Crystal; Symmetry; Method; Result
intermetallic Sr2Pb3; #127; r²SCAN; "plasma energy (a) 4.0 eV; plasma energy (c) 3.6 eV"
SrRuB (strontium ruthenium boride); #129; r²SCAN; "plasma energy 3.5 eV; root mean square Fermi speed 0.45 ×10⁶ m/s; coupling weighted logarithmic mean phonon energy 18 meV; coupling weighted root mean square phonon energy 29 meV; lambda times mean square phonon energy 290 meV²; phonon energy below which half of lambda lies 15 meV"
C14 Mg2Sr; #194; r²SCAN; "plasma energy 3.6 eV; root mean square Fermi speed 0.50 ×10⁶ m/s; coupling weighted logarithmic mean phonon energy 15 meV; coupling weighted root mean square phonon energy 18 meV; lambda times mean square phonon energy 74 meV²; phonon energy below which half of lambda lies 18 meV"
intermetallic LiCaSn; #187; r²SCAN; "plasma energy 2.5 eV; root mean square Fermi speed 0.44 ×10⁶ m/s; coupling weighted logarithmic mean phonon energy 13 meV; coupling weighted root mean square phonon energy 20 meV; lambda times mean square phonon energy 110 meV²; phonon energy below which half of lambda lies 12 meV"